Simulation summary

formula  space group  case  method  remark  mean outward displacement of first-shell atoms from the defect site [Å]  largest atomic shift in the host crystal [Å]
Ga7P6Sb  R3m  neutral antisite gallium on the phosphorus sublattice (Ga_P) (site 2 of 6), supercell of 42 atoms  r²SCAN  -  0.036  0.057
RbHg2InTe4  I222  neutral antisite mercury on the indium sublattice (Hg_In), supercell of 32 atoms  PBEsol  -  0.000  0.089
CuHg2GaSe4  I-42m  neutral selenium vacancy defect (Vac_Se), supercell of 32 atoms  r²SCAN  -  -0.171  0.853
Mg6In2Ga  P-62m  neutral Mg vacancy (13-fold site), 27-atom cell  r²SCAN  -  -0.050  0.143
W4IrCuAl10  P4/mmm  neutral antisite iridium on the tungsten sublattice (Ir_W) (site 1 of 3), supercell of 32 atoms  r²SCAN  -  -0.017  0.170
Sn3Ge3Si  Cm  neutral tin vacancy defect (Vac_Sn) (site 4 of 6), supercell of 42 atoms  r²SCAN  -  -0.448  0.546
Pt3In  P6_3/mmc  neutral indium vacancy defect (Vac_In), supercell of 24 atoms  r²SCAN  -  -0.051  0.074
Nb2V3Al  R-3m  neutral antisite niobium on the aluminum sublattice (Nb_Al), supercell of 24 atoms  r²SCAN  -  0.020  0.032
ZrMoZn4  F-43m  neutral zinc vacancy defect (Vac_Zn), supercell of 24 atoms  r²SCAN  -  -0.106  0.122
Sr2Rh4Sn3Bi  P-4m2  neutral Rh vacancy (site 1 of 3), 30-atom cell  r²SCAN  -  -0.153  0.173
CdZn5S4Te2  P3m1  neutral antisite tellurium on the zinc sublattice (Te_Zn) (site 4 of 5), supercell of 36 atoms  r²SCAN  -  0.350  0.485
ordered Cd0.875Zn0.125S0.625Se0.375  P3m1  neutral cadmium vacancy defect (Vac_Cd) (site 3 of 7), supercell of 48 atoms  r²SCAN  -  -0.071  0.154
Pt2B  Fddd  neutral Pt vacancy, 24-atom cell  r²SCAN  -  0.231  0.599
Heusler CeCu2In  -  neutral Cu-on-Ce antisite, 32-atom cell  PBEsol  -  -0.462  0.462
Ga5N2P2Sb  Cm  neutral phosphorus vacancy defect (Vac_P) (site 2 of 2), supercell of 30 atoms  PBEsol  -  -0.371  0.540
TaWSe2Te2  P3m1  neutral Te vacancy (site 3 of 4), 36-atom cell  r²SCAN+rVV10  -  -0.219  0.258
MgMoFe4  F-43m  neutral antisite molybdenum on the iron sublattice (Mo_Fe), supercell of 24 atoms  r²SCAN  doubtful  0.040  0.044
Y2TiPt3Al4  P-4m2  neutral antisite yttrium on the platinum sublattice (Y_Pt) (5-fold site), supercell of 30 atoms  r²SCAN  -  0.308  0.450
MgFeSn2O6  R3  neutral antisite tin on the iron sublattice (Sn_Fe), supercell of 40 atoms  r²SCAN  -  0.140  0.291
In7AlP4As4  Cmm2  neutral In-on-As antisite (next to 1 Al and 3 In), 32-atom cell  r²SCAN  -  0.141  0.263
ordered Sn0.3125Ge0.5625Si0.125  Cm  neutral tin vacancy defect (Vac_Sn) (site 2 of 5), supercell of 48 atoms  r²SCAN  -  -0.573  0.593
LaGaSe2  C2  neutral antisite selenium on the gallium sublattice (Se_Ga), supercell of 32 atoms  r²SCAN  -  0.324  0.500
ordered Cd0.375Zn0.625Se  Pmm2  neutral antisite zinc on the cadmium sublattice (Zn_Cd) (site 2 of 3), supercell of 32 atoms  r²SCAN  -  -0.165  0.175
Rb2NaRhBr6  P-3m1  neutral rubidium vacancy defect (Vac_Rb), supercell of 30 atoms  r²SCAN  -  0.057  0.091
Na2BaSiSe4  I-42m  neutral antisite selenium on the sodium sublattice (Se_Na), supercell of 32 atoms  r²SCAN  -  0.104  0.827
Na4Ag2SbBi  Amm2  neutral Ag vacancy, 32-atom cell  r²SCAN  -  0.034  0.110
MgNiAu6  P4/mmm  neutral antisite gold on the nickel sublattice (Au_Ni), supercell of 32 atoms  r²SCAN  -  0.061  0.066
ZnIrF6  R-3  neutral antisite iridium on the zinc sublattice (Ir_Zn), supercell of 32 atoms  r²SCAN  -  -0.007  0.098
YSc2ZrSb2  I4mm  neutral yttrium vacancy defect (Vac_Y), supercell of 30 atoms  r²SCAN  -  -0.067  0.115
Pt9In2Bi  P4/mmm  neutral platinum vacancy defect (Vac_Pt) (site 2 of 4), supercell of 24 atoms  r²SCAN  -  -0.041  0.139
BaRuPtO6  P312  neutral O vacancy, 27-atom cell  r²SCAN  -  0.011  0.422
Cd6HgTe7  P1  neutral Cd vacancy (site 4 of 6), 28-atom cell  r²SCAN  -  -0.224  0.278